Crystal; System; Theory; Ground-state partial charge on arsenic from Bader analysis [e]; Shift in the QTAIM atomic charge of As from its value in the defect-free crystal [e]
GaAs; Zn_Ga–Se_As pair, charge 0, atom: As with 1 Zn at 2.42 Å and 3 Ga at 2.43 to 2.44 Å, 2.4 Å from the defect; r2SCAN meta-GGA; -0.68; -0.01